A Zn substitutional in cubic diamond (C) (charge state +1, 3 unpaired electrons) was studied in DFT-r2SCAN, where its Zn-C bond length (4 nearest C atoms) equals 1.82 Å and its force constant k of the Zn–C stretch (4 nearest C atoms) equals 18.5 eV/Å².
A Zn-for-Si substitution in 4H-SiC [P63mc, #186] (4H, Si(h) site, neutral charge state, 2 unpaired electrons) was studied in DFT-r2SCAN (remark: rough, as its electronic state depends on the k-points), where its d(Zn–C) to the closest C atom equals 1.98 Å, its spring constant for stretching between zinc and the closest carbon atom equals 6.5 eV/Å², its 2nd shortest Zn-C interatomic distance around Zn equals 1.99 Å, its bond-stretching force constant between zinc and its 2nd closest carbon atom equals 5.6 eV/Å², its interatomic distance r(Zn–C) to the 3rd closest C atom equals 2.09 Å and its spring constant for stretching between zinc and the 3rd closest carbon atom equals 3.0 eV/Å².